Computed values

ωB97M-V/C-PCM//B3LYP-D4 gives Si–N bond cleavage by H3PO4 together with H3O⁺ in the silicon nitride cluster model Si(NH2)2(OH)-N(SiH3)2 in aqueous solution (1 M pre-complexed etchant, +3 explicit H2O, associative route, alternative to the lowest route found) (remark: this method missed its lab check; ωB97M-V's Si-N barriers are far below those from measured etch rates) a maximum Gibbs energy rise from the reactants or any minimum to a later transition state at 25 °C of 42.8 kJ/mol.

LC-ωPBE-D3(BJ)/SMD//B3LYP-D4 gives the cleavage of the Si-O bond in the hydrogen silsesquioxane model cluster SiH(OSiH3)2-OSiH3 by aqueous HF2⁻ (plus 3 explicit H2O, etchant conc. 1 M, proceeding associatively on a path other than the lowest found) (remark: this method missed its lab check; rough, as a constrained structure stands in for a saddle) a maximum Gibbs energy rise from the reactants or any minimum to a later transition state at 25 °C of 56.2 kJ/mol.